First-principles data

| Crystal | Space group | Functional | Sizes of spin moments (with spin-orbit coupling, U) [μB] | Net spin moment (with spin-orbit coupling) [μB per formula unit] |
|---|---|---|---|---|
| C₄H₁₄F₆N₂O₆P₂U₂ | P2₁/c, no. 14 | r2SCAN+rVV10 | 1.56 | 1.90 |